Simulation summary

NiTcBr6 (P-31m) by r²SCAN+U+rVV10 shifted to the HSE06 gap => calculated onset above band gap 0.19 eV, onset of direct absorption at 10 per μm 2.84 eV, direct absorption at 589 nm 0.00 per μm, efficiency of an ideal solar cell 0.5 μm thick by direct absorption 9.6 %
Y2H4S (R-3m) by r²SCAN shifted to the HSE06 gap => calculated onset above band gap 0.24 eV, onset of direct absorption at 10 per μm 3.06 eV, direct absorption at 589 nm 0.00 per μm, efficiency of an ideal solar cell 0.5 μm thick by direct absorption 17.4 %
RbIrS2 (R3m) by r²SCAN shifted to the HSE06 gap => calculated onset above band gap 0.15 eV, onset of direct absorption at 10 per μm 2.93 eV, direct absorption at 589 nm 0.00 per μm, efficiency of an ideal solar cell 0.5 μm thick by direct absorption 11.9 %
FrICl6 (R-3m) by r²SCAN shifted to the HSE06 gap + SOC => calculated onset above band gap 0.01 eV, onset of direct absorption at 10 per μm 2.64 eV, direct absorption at 589 nm 0.00 per μm, efficiency of an ideal solar cell 0.5 μm thick by direct absorption 12.8 %
AgAu2F12 (P-1) by r²SCAN+rVV10 shifted to the HSE06 gap => calculated onset above band gap 0.02 eV, onset of direct absorption at 10 per μm 2.84 eV, direct absorption at 589 nm 0.00 per μm, efficiency of an ideal solar cell 0.5 μm thick by direct absorption 11.8 %
RbEr2Cu3S5 (Cmcm) by r²SCAN shifted to the HSE06 gap (remark: 4f levels left out) => calculated onset above band gap 0.34 eV, onset of direct absorption at 10 per μm 3.14 eV, direct absorption at 589 nm 0.00 per μm, efficiency of an ideal solar cell 0.5 μm thick by direct absorption 7.5 %
La4Mn5Si4O22 (C2/m) by r²SCAN+U shifted to the HSE06 gap => calculated onset above band gap 0.63 eV, onset of direct absorption at 10 per μm 3.35 eV, direct absorption at 589 nm 0.00 per μm, efficiency of an ideal solar cell 0.5 μm thick by direct absorption 5.6 %
CdSbSe2Cl (C2/m) by r²SCAN+rVV10 shifted to the HSE06 gap => calculated onset above band gap 0.50 eV, onset of direct absorption at 10 per μm 2.63 eV, direct absorption at 589 nm 0.10 per μm, efficiency of an ideal solar cell 0.5 μm thick by direct absorption 13.0 %
HgNi2I6 (P-31m) by r²SCAN+U+rVV10 shifted to the HSE06 gap => calculated onset above band gap 0.19 eV, onset of direct absorption at 10 per μm 2.86 eV, direct absorption at 589 nm 0.00 per μm, efficiency of an ideal solar cell 0.5 μm thick by direct absorption 12.7 %
K2CoO3 (Cmcm) by r²SCAN+U shifted to the HSE06 gap => calculated onset above band gap 0.30 eV, onset of direct absorption at 10 per μm 2.84 eV, direct absorption at 589 nm 0.00 per μm, efficiency of an ideal solar cell 0.5 μm thick by direct absorption 10.4 %
K2NaInAs2 (Ibam) by r²SCAN+rVV10 shifted to the HSE06 gap => calculated onset above band gap 0.13 eV, onset of direct absorption at 10 per μm 2.31 eV, direct absorption at 589 nm 5.8 per μm, efficiency of an ideal solar cell 0.5 μm thick by direct absorption 28.9 %
Pt2SeS3 (C2/m) by r²SCAN+rVV10 shifted to the HSE06 gap => calculated onset above band gap 0.39 eV, onset of direct absorption at 10 per μm 2.18 eV, efficiency of an ideal solar cell 0.5 μm thick by direct absorption 19.2 %
BaAgBiTe3 (P21/m) by r²SCAN+rVV10 shifted to the HSE06 gap => calculated onset above band gap 0.61 eV, onset of direct absorption at 10 per μm 2.29 eV, direct absorption at 589 nm 3.6 per μm, efficiency of an ideal solar cell 0.5 μm thick by direct absorption 18.1 %
K5SnBi3 (P21/c) by r²SCAN+rVV10 shifted to the HSE06 gap => calculated onset above band gap 0.20 eV, onset of direct absorption at 10 per μm 1.26 eV, direct absorption at 589 nm 26 per μm, efficiency of an ideal solar cell 0.5 μm thick by direct absorption 11.7 %
Nb3IBr7 (P3m1) by r²SCAN+rVV10 shifted to the HSE06 gap => calculated onset above band gap 0.08 eV, onset of direct absorption at 10 per μm 1.23 eV, direct absorption at 589 nm 4.4 per μm, efficiency of an ideal solar cell 0.5 μm thick by direct absorption 26.7 %
Rb2Cd2SeS2 (C2/m) by r²SCAN+rVV10 shifted to the HSE06 gap => calculated onset above band gap 0.37 eV, onset of direct absorption at 10 per μm 3.45 eV, direct absorption at 589 nm 0.96 per μm, efficiency of an ideal solar cell 0.5 μm thick by direct absorption 18.0 %
Ag8GeTe6 (Pmn21) by r²SCAN+rVV10 shifted to the HSE06 gap => calculated onset above band gap 0.44 eV, onset of direct absorption at 10 per μm 2.09 eV, direct absorption at 589 nm 10 per μm, efficiency of an ideal solar cell 0.5 μm thick by direct absorption 18.7 %
CdIn2Po4 (I-4) by r²SCAN+rVV10 shifted to the HSE06 gap => calculated onset above band gap 0.09 eV, onset of direct absorption at 10 per μm 1.87 eV, direct absorption at 589 nm 27 per μm, efficiency of an ideal solar cell 0.5 μm thick by direct absorption 15.7 %
Ba2ThCd2Sb4 (C2/m) by r²SCAN+rVV10 shifted to the HSE06 gap => calculated onset above band gap 0.31 eV, onset of direct absorption at 10 per μm 1.46 eV, direct absorption at 589 nm 27 per μm, efficiency of an ideal solar cell 0.5 μm thick by direct absorption 3.5 %
Ni5V(PO4)6 (R3) by r²SCAN+U shifted to the HSE06 gap => calculated onset above band gap 0.00 eV, onset of direct absorption at 10 per μm 1.07 eV, direct absorption at 589 nm 11 per μm, efficiency of an ideal solar cell 0.5 μm thick by direct absorption 26.5 %
LiIn2S3I (Cm) by r²SCAN+rVV10 shifted to the HSE06 gap => calculated onset above band gap 0.36 eV, onset of direct absorption at 10 per μm 3.62 eV, direct absorption at 589 nm 0.00 per μm, efficiency of an ideal solar cell 0.5 μm thick by direct absorption 11.2 %
Sr3Cu2Fe2O5S2 (I4/mmm) by r²SCAN shifted to the HSE06 gap => calculated onset above band gap 0.25 eV, onset of direct absorption at 10 per μm 3.51 eV, direct absorption at 589 nm 0.00 per μm, efficiency of an ideal solar cell 0.5 μm thick by direct absorption 10.9 %
GaTa2V2Se8 (Imm2) by r²SCAN shifted to the HSE06 gap => calculated onset above band gap 0.27 eV, onset of direct absorption at 10 per μm 1.77 eV, direct absorption at 589 nm 9.7 per μm, efficiency of an ideal solar cell 0.5 μm thick by direct absorption 22.3 %
AmAtF (P4/nmm) by r²SCAN+rVV10 shifted to the HSE06 gap => calculated onset above band gap 0.61 eV, onset of direct absorption at 10 per μm 2.97 eV, direct absorption at 589 nm 0.11 per μm, efficiency of an ideal solar cell 0.5 μm thick by direct absorption 11.1 %